First-principles data

compound  symmetry  functional  spin polarization P of the electric current (P < 0 for minority spin) [%]  lowest intraband plasma frequency over all polarization directions [eV]  largest principal plasma frequency [eV]  resistivity scaling figure of merit ρ<sub>0</sub> × λ [10⁻¹⁶ Ω m²]  resistivity–mean free path product along the most favorable axis [10⁻¹⁶ Ω m²]  (ρλ)_max (worst axis) [10⁻¹⁶ Ω m²]
Tb2TiAl9  P4/mmm  r2SCAN  0.00  4.68  4.98  18.0  16.7  21.4